Computed values

r²SCAN with spin–orbit coupling gives Co<sub>2</sub>VIn (space group P4/mmm, no. 123) a spin magnetisation of 0.06 T.
r²SCAN with spin–orbit coupling predicts that Co2MnSi (space group P4/mmm) has a spin magnetisation of 1.33 T. In the lab, Co2MnSi (L21, Fm-3m) shows a saturation magnetisation of 1.256 T.